Calculated properties

MnCo2 (space group Cmcm) / MEAM (force field) / lowest optical phonon frequency at Γ (imaginary shown as negative) 115.1 cm-1
Hg2Zn2STe3 (space group Cm) / Stillinger-Weber (force field) / lowest optical phonon frequency at Γ (imaginary shown as negative) 48.00 cm-1
In2GaP2As (space group P-3m1) / DFT (PBEsol) / lowest optical phonon frequency at Γ (imaginary shown as negative) 67.65 cm-1
In6Sn7 intermetallic (space group R-3m) / MACE-MPA-0 (machine-learned potential) / lowest optical phonon frequency at Γ (imaginary shown as negative) -36.48 cm-1
SrSn2Se3 (strontium tin selenide) (space group Pmc2_1) / PET-OMAD-S (machine-learned potential) / lowest optical phonon frequency at Γ (imaginary shown as negative) 27.02 cm-1
SrZn2AlSi (strontium zinc aluminum silicide) (space group I4mm) / DFT (PBEsol) / lowest optical phonon frequency at Γ (imaginary shown as negative) 83.86 cm-1
BaPdSiGe2 (space group I4mm) / DFT (PBEsol) / lowest optical phonon frequency at Γ (imaginary shown as negative) 110.5 cm-1
AuCuIn intermetallic (space group I4/mmm) / DFT (PBEsol) / lowest optical phonon frequency at Γ (imaginary shown as negative) 52.18 cm-1
YZrGe (yttrium zirconium germanide) (space group P4/nmm) / PET-MAD-S 1.6 (machine-learned potential) / lowest optical phonon frequency at Γ (imaginary shown as negative) 99.76 cm-1
ZrSn2S2Se4 (space group C2/m) / SevenNet-l3i5+D3(BJ) (machine-learned potential) / lowest optical phonon frequency at Γ (imaginary shown as negative) 52.25 cm-1
Fe3Co3Ni intermetallic (space group I4mm) / PET-OMat-S (machine-learned potential) / lowest optical phonon frequency at Γ (imaginary shown as negative) 69.52 cm-1
MoCo3Al2 intermetallic (space group P4/mmm) / DFT (PBEsol) / lowest optical phonon frequency at Γ (imaginary shown as negative) 143.4 cm-1
Mn5Fe intermetallic (space group Cmmm) / MEAM (force field) / lowest optical phonon frequency at Γ (imaginary shown as negative) 101.9 cm-1
Pd7SnGe2 (space group I4/mmm) / PET-MAD-S 1.6 (machine-learned potential) / lowest optical phonon frequency at Γ (imaginary shown as negative) 68.86 cm-1
VCr7 intermetallic (space group I4/mmm) / PET-OMat-S (machine-learned potential) / lowest optical phonon frequency at Γ (imaginary shown as negative) 189.9 cm-1
RbLiCd3O4 (rubidium lithium cadmium oxide) (space group Cm) / MACE-MPA-0+D3(BJ) (machine-learned potential) / lowest optical phonon frequency at Γ (imaginary shown as negative) 58.65 cm-1
Y2Ni6B (yttrium nickel boride) (space group Fm-3m) / DFT (PBEsol) / lowest optical phonon frequency at Γ (imaginary shown as negative) 80.91 cm-1
CsTlTe (cesium thallium telluride) (space group P3m1) / DFT (LDA) / lowest optical phonon frequency at Γ (imaginary shown as negative) 65.20 cm-1
AuCu4 intermetallic (space group Immm) / PET-OMat-S (machine-learned potential) / lowest optical phonon frequency at Γ (imaginary shown as negative) 83.71 cm-1
V7Sn intermetallic (space group I4/mmm) / DFT (PBEsol) / lowest optical phonon frequency at Γ (imaginary shown as negative) 112.8 cm-1
Mn5Si (space group P-62m) / DFT (PBEsol) / lowest optical phonon frequency at Γ (imaginary shown as negative) 160.7 cm-1
LaScGa2 intermetallic (space group Fm-3m) / DFT (PBEsol) / lowest optical phonon frequency at Γ (imaginary shown as negative) 146.3 cm-1
SnAu2F8 (tin gold fluoride) (space group P-1) / rVV10 / lowest optical phonon frequency at Γ (imaginary shown as negative) 59.73 cm-1
Ta2Mo5 intermetallic (space group I4/mmm) / EAM (force field) / lowest optical phonon frequency at Γ (imaginary shown as negative) 74.09 cm-1